First-principles data

CaAgZn2 (Cmcm) by r²SCAN => imaginary dielectric function ε2 (interband only) at 3 eV 6.0, imaginary dielectric function ε2 (interband only) at 5 eV 3.4
L21 Co2HfAl by r²SCAN => imaginary dielectric function ε2 (interband only) at 3 eV 15, imaginary dielectric function ε2 (interband only) at 5 eV 14